DFT results

CH3OH* dissociation into CH3O* + H* on the Ir(211) surface at an acac coverage of 1.6 nm⁻², 1.82 nm² cell, acac: acetylacetonate by optB88-vdW//rev-vdW-DF2 (remark: the same calculation in rev-vdW-DF2 missed its lab check on clean surfaces' barriers; the layer has a lower arrangement that the search missed; the barrier may be too high, as the path starts above the reactants' lowest state; the search may have missed a lower arrangement of the layer; the clean surface's cell may differ in width) → energy of the transition state less that on the clean surface, both relative to the gas 0.15 eV
an extra B atom in amorphous Al60Ti40, in one cell, at the highest saddle of the easiest endless path, with nearby atoms Al 2.01, Ti 2.05, Ti 2.17, Al 2.25, Ti 2.31 Å away, without zero-point energy by RPBE on rescaled r²SCAN geometries (remark: not checked against measurements; a learned potential made the glass) → activation energy of permeation (per atom, from α-rhombohedral B) 1.01 eV, activation energy of diffusion 1.77 eV